compound, symmetry, case, method, result
orthorhombic SmNiSi₃(131) slab, #65, -, "learned potential, on a structure that it relaxed and DFT didn't", "CO adsorption energy from a machine learning potential (structure relaxed with that potential, not DFT) -1.45 eV"
trigonal ZnHfN₂, #156, carriers: electrons, "PBEsol, with the gap widened to HSE06's", electronic dielectric constant with a scissor shift to the HSE06 band gap 7.1; static relative permittivity ε_r with the bandgap opened to match HSE06 39.8